Simulation summary

We ran optB88-vdW on NaMgTlF4 (#107) and found that its m_h* (harmonic average over directions) is 1.037 m0.

We ran DFT-PBEsol on Zn5Se2Te3 (#160) and found that its m_h* (harmonic average over directions) is 0.203 m0.

We ran BEEF-vdW on Ba2Ga4Te3Se5 (#6) and found that its m_h* (harmonic average over directions) is 0.803 m0 and its mixing energy relative to BaGa2Te4 and BaGa2Se4 in the Cccm structure is 10.75 meV/atom.

We ran DFT-HSE06 on sodium tetraiodoaluminate (#82) (remark: doubtful) and found that its m_h* (harmonic average over directions) is 2.210 m0.

When CsK3Au2Sb2 (#6) is calculated with TASK (remark: doubtful), the m_h* (harmonic average over directions) is 3.223 m0.

We ran DFT-r2SCAN on Sr2Al2Si2PN5 (#1) and found that its m_h* (harmonic average over directions) is 0.910 m0, its Γ-point frequency of the computational cell's topmost phonon branch is 967.9 cm-1 and its mixing energy relative to SrAlSiN3 and SrAlSiP3 in the P21 structure is 107.1 meV/atom.

When Mg3Zn4S7 (R3m) is calculated with DFT-r2SCAN, the m_h* (harmonic average over directions) is 0.629 m0.

We ran SOGGA on Rb2CaMgSb2 (#115) (remark: doubtful) and found that its m_h* (harmonic average over directions) is 0.794 m0.

When SbAs3N4O4 (#1) is calculated with DFT-PBEsol, the m_h* (harmonic average over directions) is 2.158 m0, the G_VRH is 20.45 GPa, the Young's modulus (Voigt–Reuss–Hill average) is 51.10 GPa, the Γ-point frequency of the computational cell's topmost phonon branch is 945.1 cm-1, the mixing energy relative to SbNO and AsNO in the Cc structure is 0.910 meV/atom and the Poisson's ratio ν_H in the Hill approximation is 0.250.

We ran EV93 on Cs2PdBr3Cl (#38) (remark: doubtful) and found that its m_h* (harmonic average over directions) is 4.668 m0.

We ran DFT-r2SCAN on LiClF2 (#12) and found that its m_h* (harmonic average over directions) is 1.363 m0.

We ran vdW-DF3-opt1 on H2BiSbS4 (#8) (remark: doubtful) and found that its m_h* (harmonic average over directions) is 0.503 m0.

We ran DFT-r2SCAN on AgAlSiS4 (#82) and found that its m_h* (harmonic average over directions) is 1.500 m0.

We ran rVV10 on YHgO6I (#149) and found that its m_h* (harmonic average over directions) is 2.395 m0.

We ran DFT-r2SCAN on Li4Zr2Se3S3 (#8) and found that its m_h* (harmonic average over directions) is 0.761 m0.

When AlScIn2N4 (#8) is calculated with DFT-r2SCAN (remark: doubtful), the m_h* (harmonic average over directions) is 0.698 m0.

When CaHe2SnF6 (Fm-3m) is calculated with DFT-r2SCAN (remark: doubtful), the m_h* (harmonic average over directions) is 4.345 m0.

When Cd5ZnS4Te2 (#8) is calculated with DFT-PBEsol, the m_h* (harmonic average over directions) is 0.223 m0, the G_VRH is 17.24 GPa, the Young's modulus (Voigt–Reuss–Hill average) is 46.79 GPa, the Γ-point frequency of the computational cell's topmost phonon branch is 297.5 cm-1, the Poisson's ratio ν_H in the Hill approximation is 0.357 and the speed of sound (longitudinal, polycrystalline) is 3.841 km s⁻¹.

We ran N12 on Li2AlCoO4 (#10) and found that its m_h* (harmonic average over directions) is 3.666 m0, its G_VRH is 108.4 GPa, its Young's modulus (Voigt–Reuss–Hill average) is 265.6 GPa, its Poisson's ratio ν_H in the Hill approximation is 0.225 and its speed of sound (longitudinal, polycrystalline) is 8.384 km s⁻¹.

We ran DFT-PBEsol on InGa3AlP5 (R3m) and found that its m_h* (harmonic average over directions) is 0.278 m0.

We ran DFT-PBEsol on Rb2SeF4Br2 (#139) (remark: doubtful) and found that its m_h* (harmonic average over directions) is 0.672 m0.

We ran r2SCAN+D3(BJ) on KInSe2 (#164) and found that its m_h* (harmonic average over directions) is 0.600 m0.

When Sr2SnTe3 (#71) is calculated with DFT-PBEsol (remark: doubtful), the m_h* (harmonic average over directions) is 0.381 m0.

When Sr2InBiO6 (#12) is calculated with DFT-r2SCAN (remark: doubtful), the m_h* (harmonic average over directions) is 0.854 m0.

When Na2CdThTe4 (#10) is calculated with MS0 (remark: doubtful), the m_h* (harmonic average over directions) is 0.663 m0.

We ran vdW-DF on Pb2Cl5F (#107) (remark: doubtful: it relaxed to a cell whose proportions differ from the given one's by over 8%) and found that its m_h* (harmonic average over directions) is 2.016 m0, its Γ-point frequency of the computational cell's topmost phonon branch is 339.3 cm-1 and its mixing energy relative to PbF3 and PbCl3 in the Fm-3m structure is -45.45 meV/atom.

We ran DFT (LDA) on Bi7SbO12 (#1) and found that its m_h* (harmonic average over directions) is 1.048 m0.

We ran DFT (LDA) on KTlH2I4 (#97) and found that its m_h* (harmonic average over directions) is 0.594 m0.

When PSCl (P3m1) is calculated with rev-vdW-DF2, the m_h* (harmonic average over directions) is 0.795 m0, the G_VRH is 13.86 GPa, the Young's modulus (Voigt–Reuss–Hill average) is 36.64 GPa, the C11 is 87.17 GPa and the C12 is 53.39 GPa.

When Na4Br3I (#221) is calculated with DFT-PBEsol, the m_h* (harmonic average over directions) is 0.875 m0, the G_VRH is 10.95 GPa, the Young's modulus (Voigt–Reuss–Hill average) is 27.77 GPa, the C11 is 42.34 GPa, the C12 is 8.73 GPa and the C44 is 8.17 GPa.

We ran DFT-PBEsol on Ag2Hg2Sc2TeS5 (#1) (remark: doubtful) and found that its m_h* (harmonic average over directions) is 0.498 m0.

We ran EV93 on Tl2ZnF4 (I4/mmm) and found that its m_h* (harmonic average over directions) is 1.652 m0.